Computed values

r²SCAN run on Ti3Nb2Mn7 (P-3m1) finished: calculated energy gap = 0.0 eV